crystal, case, theory, remark, log10 of the vapor pressure in Pa (25 °C), log10 of the vapor pressure in Pa (50 °C), log10 of the vapor pressure in Pa (100 °C), log10 of the vapor pressure in Pa (150 °C), sublimation temperature at a vapor pressure of 1 Torr [K]
solid Ni(tmeda)(acac)2, "molecular crystal, space group Pc, 2 formula units per primitive cell", r2SCAN+rVV10//rev-vdW-DF2, the same calculation in rev-vdW-DF2 missed its lab check on differences between like compounds; melting and decomposition are ignored, -3.2, -1.6, 1.1, 3.1, 398